Simulation summary

Crystal, Case, Method, Remark, Result
crystalline silicon (Fd-3m) with 7.7×10²⁰ cm⁻³ of aluminum impurities occupying 1.56% of the lattice sites, "non-SOC calculation, ordered array of neutral impurities, host at its undoped r2SCAN lattice constants", LAK on r2SCAN geometries, not checked against measurements, "root-mean-square matrix element for hole scattering by dopants, multiplied by the cell volume, at wavevector transfer 0.58 Å⁻¹ and 0.29 eV from the band edge 84 eV Å³"
silicon-doped GaAs (F-43m) with a dopant concentration of 3.4×10²⁰ atoms/cm³ (1.56% of the arsenic replaced), "non-SOC calculation, ordered array of neutral impurities, host at its undoped r2SCAN lattice constants", DFT-r2SCAN, not checked against measurements, "root-mean-square matrix element for hole scattering by dopants, multiplied by the cell volume, at wavevector transfer 0.48 Å⁻¹ and 0.20 eV from the band edge 56 eV Å³"
"Al-doped SiGe (F-43m, 6.25% of Si sites substituted, 1.5×10²¹ cm⁻³)", "atomically ordered alloy, neutral dopants on a regular lattice, r2SCAN cell of the dopant-free crystal, SOC off", DFT-r2SCAN, not checked against measurements, "root-mean-square matrix element for hole scattering by dopants, multiplied by the cell volume, at wavevector transfer 0.80 Å⁻¹ and 0.36 eV from the band edge 85 eV Å³"
Si3Ge (P-4m2) doped with boron to 1.9×10²⁰ cm⁻³ (1.56% of the germanium sites), "atomically ordered alloy, neutral dopants on a regular lattice, r2SCAN cell of the dopant-free crystal, SOC off", TASK on r2SCAN geometries, not checked against measurements, "root-mean-square matrix element for hole scattering by dopants, multiplied by the cell volume, at wavevector transfer 0.40 Å⁻¹ and 0.08 eV from the band edge 71 eV Å³"
Si (Fd-3m) substitutionally doped with 1.5×10²¹ cm⁻³ Al (3.12 at.%), "non-SOC calculation, ordered array of neutral impurities, host at its undoped r2SCAN lattice constants", HSE06 on r2SCAN geometries, not checked against measurements, "root-mean-square matrix element for hole scattering by dopants, multiplied by the cell volume, at wavevector transfer 0.82 Å⁻¹ and 0.32 eV from the band edge 100 eV Å³"
"cubic SiC (3C, F-43m) doped with 4.5×10²⁰ cm⁻³ Al (0.926% of the C sites)", "non-SOC calculation, ordered array of neutral impurities, host at its undoped r2SCAN lattice constants", TASK on r2SCAN geometries, not checked against measurements, "root-mean-square matrix element for hole scattering by dopants, multiplied by the cell volume, at wavevector transfer 0.48 Å⁻¹ and 0.05 eV from the band edge 86 eV Å³"
2H-WS2 (P63/mmc) with V on 2% of the W sites (3.7×10²⁰ cm⁻³), "bulk layered crystal, periodic array of neutral dopants, at the undoped r2SCAN+rVV10 lattice, no spin-orbit coupling", TASK on r2SCAN+rVV10 geometries, not checked against measurements, "root-mean-square matrix element for hole scattering by dopants, multiplied by the cell volume, at wavevector transfer 0.46 Å⁻¹ and 0.34 eV from the band edge 130 eV Å³"
2H-WS2 (P63/mmc) with a substitutional Nb_W density of 5.7×10²⁰ cm⁻³ (3.12% of the W sublattice), "layered bulk, periodic dopants (q = 0), undoped r2SCAN+rVV10 cell, w/o SOC", r2SCAN on r2SCAN+rVV10 geometries, not checked against measurements, "root-mean-square matrix element for hole scattering by dopants, multiplied by the cell volume, at wavevector transfer 0.57 Å⁻¹ and 0.52 eV from the band edge 87 eV Å³"
crystalline germanium (Fd-3m) with 8.1×10²⁰ cm⁻³ of boron impurities occupying 1.85% of the lattice sites, "neutral dopants arranged periodically, fixed undoped r2SCAN cell, without spin-orbit interaction, Ec evaluated at L", TASK on r2SCAN geometries, not checked against measurements, "root-mean-square matrix element for hole scattering by dopants, multiplied by the cell volume, at wavevector transfer 0.64 Å⁻¹ and 0.47 eV from the band edge 8 eV Å³"
indium-doped SiGe (F-43m) with a dopant concentration of 3.7×10²⁰ atoms/cm³ (1.56% of the germanium replaced), "atomically ordered alloy, neutral dopants on a regular lattice, r2SCAN cell of the dopant-free crystal, SOC off", DFT-r2SCAN, not checked against measurements, "root-mean-square matrix element for hole scattering by dopants, multiplied by the cell volume, at wavevector transfer 0.49 Å⁻¹ and 0.26 eV from the band edge 76 eV Å³"
P-4m2 phase of Si3Ge in which indium substitutes for 12.5% of the germanium atoms (1.5×10²¹ dopants per cm³), "atomically ordered alloy, neutral dopants on a regular lattice, r2SCAN cell of the dopant-free crystal, SOC off", TASK on r2SCAN geometries, not checked against measurements, "root-mean-square matrix element for hole scattering by dopants, multiplied by the cell volume, at wavevector transfer 0.81 Å⁻¹ and 0.34 eV from the band edge 160 eV Å³"
aluminum-doped SiGe (F-43m) with a dopant concentration of 7.3×10²⁰ atoms/cm³ (3.12% of the germanium replaced), "atomically ordered alloy, neutral dopants on a regular lattice, r2SCAN cell of the dopant-free crystal, SOC off", LAK on r2SCAN geometries, not checked against measurements, "root-mean-square matrix element for hole scattering by dopants, multiplied by the cell volume, at wavevector transfer 0.57 Å⁻¹ and 0.34 eV from the band edge 64 eV Å³"
3C-SiC (F-43m) with In on 3.7% of the C sites (1.8×10²¹ cm⁻³), "periodic array of neutral dopants, at the undoped r2SCAN lattice, no spin-orbit coupling", TASK on r2SCAN geometries, not checked against measurements, "root-mean-square matrix element for hole scattering by dopants, multiplied by the cell volume, at wavevector transfer 0.83 Å⁻¹ and 0.26 eV from the band edge 27 eV Å³"
4H-SiC (P63mc) with Al on 2.78% of the Si sites (1.3×10²¹ cm⁻³), "periodic array of neutral dopants, site beside 4 C (hexagonal), at the undoped r2SCAN lattice, site symmetry 3m, no spin-orbit coupling", TASK on r2SCAN geometries, "not checked against measurements; another form is close in energy, and other methods may prefer it", "root-mean-square matrix element for hole scattering by dopants, multiplied by the cell volume, at wavevector transfer 0.79 Å⁻¹ and 0.27 eV from the band edge 68 eV Å³"
crystalline silicon (Fd-3m) with 9.2×10²⁰ cm⁻³ of aluminum impurities occupying 1.85% of the lattice sites, "non-SOC calculation, ordered array of neutral impurities, host at its undoped r2SCAN lattice constants", TASK on r2SCAN geometries, not checked against measurements, "root-mean-square matrix element for hole scattering by dopants, multiplied by the cell volume, at wavevector transfer 0.67 Å⁻¹ and 0.38 eV from the band edge 43 eV Å³"
zinc-doped InAs (F-43m) with a dopant concentration of 2.8×10²⁰ atoms/cm³ (1.56% of the indium replaced), "neutral dopant repeated periodically, cell clamped at the dopant-free r2SCAN+rVV10 lattice, SO coupling ignored", LAK on r2SCAN geometries, not checked against measurements, "root-mean-square matrix element for hole scattering by dopants, multiplied by the cell volume, at wavevector transfer 0.45 Å⁻¹ and 0.17 eV from the band edge 37 eV Å³"
gallium-doped SiGe (F-43m) with a dopant concentration of 8.7×10²⁰ atoms/cm³ (3.7% of the silicon replaced), "atomically ordered alloy, neutral dopants on a regular lattice, r2SCAN cell of the dopant-free crystal, SOC off", TASK on r2SCAN geometries, not checked against measurements, "root-mean-square matrix element for hole scattering by dopants, multiplied by the cell volume, at wavevector transfer 0.65 Å⁻¹ and 0.43 eV from the band edge 46 eV Å³"
Si3Ge (P-4m2) with Al on 6.25% of the Ge sites (7.5×10²⁰ cm⁻³), "ordered alloy, periodic array of neutral dopants, at the undoped r2SCAN lattice, no spin-orbit coupling", LAK on r2SCAN geometries, not checked against measurements, "root-mean-square matrix element for hole scattering by dopants, multiplied by the cell volume, at wavevector transfer 0.57 Å⁻¹ and 0.32 eV from the band edge 83 eV Å³"
P-4m2 phase of Si3Ge in which indium substitutes for 4.17% of the silicon atoms (1.5×10²¹ dopants per cm³), "ordered alloy, periodic array of neutral dopants, site beside 2 Si and 2 Ge, at the undoped r2SCAN lattice, site symmetry mm2, no spin-orbit coupling", DFT-r2SCAN, "not checked against measurements; another form is close in energy, and other methods may prefer it", "root-mean-square matrix element for hole scattering by dopants, multiplied by the cell volume, at wavevector transfer 0.81 Å⁻¹ and 0.34 eV from the band edge 160 eV Å³"
InAs (F-43m) with Si on 6.25% of the As sites (1.1×10²¹ cm⁻³), "periodic array of neutral dopants, at the undoped r2SCAN+rVV10 lattice, no spin-orbit coupling", DFT-r2SCAN, not checked against measurements, "root-mean-square matrix element for hole scattering by dopants, multiplied by the cell volume, at wavevector transfer 0.73 Å⁻¹ and 0.26 eV from the band edge 98 eV Å³"
carbon-doped InP (F-43m) with a dopant concentration of 6.1×10²⁰ atoms/cm³ (3.12% of the phosphorus replaced), "neutral dopant repeated periodically, cell clamped at the dopant-free r2SCAN+rVV10 lattice, SO coupling ignored", HSE06 on r2SCAN geometries, not checked against measurements, "root-mean-square matrix element for hole scattering by dopants, multiplied by the cell volume, at wavevector transfer 0.53 Å⁻¹ and 0.23 eV from the band edge 31 eV Å³"
Si3Ge (P-4m2) doped with aluminum to 3.8×10²⁰ cm⁻³ (3.12% of the germanium sites), "atomically ordered alloy, neutral dopants on a regular lattice, r2SCAN cell of the dopant-free crystal, SOC off", LAK on r2SCAN geometries, not checked against measurements, "root-mean-square matrix element for hole scattering by dopants, multiplied by the cell volume, at wavevector transfer 0.49 Å⁻¹ and 0.25 eV from the band edge 28 eV Å³"
InP (F-43m) with Si on 3.12% of the P sites (6.1×10²⁰ cm⁻³), "periodic array of neutral dopants, at the undoped r2SCAN+rVV10 lattice, no spin-orbit coupling", LAK on r2SCAN geometries, not checked against measurements, "root-mean-square matrix element for hole scattering by dopants, multiplied by the cell volume, at wavevector transfer 0.53 Å⁻¹ and 0.23 eV from the band edge 110 eV Å³"
cadmium-doped InP (F-43m) with a dopant concentration of 6.1×10²⁰ atoms/cm³ (3.12% of the indium replaced), "neutral dopant repeated periodically, cell clamped at the dopant-free r2SCAN+rVV10 lattice, SO coupling ignored", DFT-r2SCAN, not checked against measurements, "root-mean-square matrix element for hole scattering by dopants, multiplied by the cell volume, at wavevector transfer 0.53 Å⁻¹ and 0.23 eV from the band edge 53 eV Å³"
4H-SiC (P63mc) with Al on 1.56% of the Si sites (7.6×10²⁰ cm⁻³), "periodic array of neutral dopants, site beside 4 C (hexagonal), at the undoped r2SCAN lattice, site symmetry 3m, no spin-orbit coupling", DFT-r2SCAN, "not checked against measurements; another form is close in energy, and other methods may prefer it", "root-mean-square matrix element for hole scattering by dopants, multiplied by the cell volume, at wavevector transfer 0.59 Å⁻¹ and 0.14 eV from the band edge 77 eV Å³"
3C-SiC (F-43m) with B on 0.926% of the Si sites (4.5×10²⁰ cm⁻³), "periodic array of neutral dopants, at the undoped r2SCAN lattice, no spin-orbit coupling", DFT-r2SCAN, not checked against measurements, "root-mean-square matrix element for hole scattering by dopants, multiplied by the cell volume, at wavevector transfer 0.48 Å⁻¹ and 0.05 eV from the band edge 54 eV Å³"
"heavily magnesium-doped GaN (P63mc, 6.25% of the gallium replaced, 2.7×10²¹ dopant atoms/cm³)", "non-SOC calculation, ordered array of neutral impurities, host at its undoped r2SCAN lattice constants", DFT-r2SCAN, not checked against measurements, "root-mean-square matrix element for hole scattering by dopants, multiplied by the cell volume, at wavevector transfer 0.61 Å⁻¹ and 0.17 eV from the band edge 19 eV Å³"
3C-SiC (F-43m) with Ga on 0.926% of the C sites (4.5×10²⁰ cm⁻³), "periodic array of neutral dopants, at the undoped r2SCAN lattice, no spin-orbit coupling", TASK on r2SCAN geometries, not checked against measurements, "root-mean-square matrix element for hole scattering by dopants, multiplied by the cell volume, at wavevector transfer 0.48 Å⁻¹ and 0.05 eV from the band edge 95 eV Å³"
germanium-doped GaAs (F-43m) with a dopant concentration of 3.4×10²⁰ atoms/cm³ (1.56% of the arsenic replaced), "non-SOC calculation, ordered array of neutral impurities, host at its undoped r2SCAN lattice constants", LAK on r2SCAN geometries, not checked against measurements, "root-mean-square matrix element for hole scattering by dopants, multiplied by the cell volume, at wavevector transfer 0.48 Å⁻¹ and 0.20 eV from the band edge 68 eV Å³"
2H-MoS2 (P63/mmc) with a substitutional Ta_Mo density of 3.7×10²⁰ cm⁻³ (2% of the Mo sublattice), "layered bulk, periodic dopants (q = 0), undoped r2SCAN+rVV10 cell, w/o SOC", r2SCAN on r2SCAN+rVV10 geometries, not checked against measurements, "root-mean-square matrix element for hole scattering by dopants, multiplied by the cell volume, at wavevector transfer 0.46 Å⁻¹ and 0.31 eV from the band edge 110 eV Å³"
crystalline silicon (Fd-3m) with 3.9×10²⁰ cm⁻³ of aluminum impurities occupying 0.781% of the lattice sites, "non-SOC calculation, ordered array of neutral impurities, host at its undoped r2SCAN lattice constants", TASK on r2SCAN geometries, not checked against measurements, "root-mean-square matrix element for hole scattering by dopants, multiplied by the cell volume, at wavevector transfer 0.50 Å⁻¹ and 0.23 eV from the band edge 49 eV Å³"
2H-WSe2 (P63/mmc) with a substitutional As_Se density of 5.0×10²⁰ cm⁻³ (1.56% of the Se sublattice), "layered bulk, periodic dopants (q = 0), undoped r2SCAN+rVV10 cell, w/o SOC", TASK on r2SCAN+rVV10 geometries, not checked against measurements, "root-mean-square matrix element for hole scattering by dopants, multiplied by the cell volume, at wavevector transfer 0.95 Å⁻¹ and 0.27 eV from the band edge 9 eV Å³"